Compound, Case, Functional, Result
the transition state in the aqueous cleavage of the Ta-O bond of TaO(OH)2-OTaO(OH)2 (a cluster model of Ta2O5) by acid hydrolysis with H3O⁺, "3 further explicit waters, etchant at 1 mol/L, hydrolysis; at this point: Ta-O breaks", ωB97M-V/SMD//B3LYP-D4, Wiberg bond order between the central Ta and the leaving O 0.03; central Ta atomic charge (IAO) 2.06 e; IAO-derived partial atomic charge on the O being displaced -0.83 e
the first intermediate in the aqueous cleavage of the Ta-O bond of TaO(OH)2-OTaO(OH)2 (a cluster model of Ta2O5) by NH2OH (by its O), "3 further explicit waters, etchant at 1 mol/L, a path on which the metal first binds the new group; at this point: with the bond whole and a new group other than water on the metal", ωB97M-V/SMD//B3LYP-D4, Wiberg bond order between the central Ta and the leaving O 0.91; central Ta atomic charge (IAO) 1.96 e; IAO-derived partial atomic charge on the O being displaced -0.83 e
first intermediate in the aqueous cleavage of the Ta-O bond of TaO(OH)2-OTaO(OH)2 (a cluster model of Ta2O5) by two HF, "3 further explicit waters, etchant at 1 mol/L, its parts already together, a path on which the metal first binds the new group; at this point: with the bond whole and a new group other than water on the metal", ωB97M-V/SMD//B3LYP-D4, Wiberg bond order between the central Ta and the leaving O 0.77; central Ta atomic charge (IAO) 2.03 e; IAO-derived partial atomic charge on the O being displaced -0.79 e; Wiberg bond order of the new Ta–F bond 0.63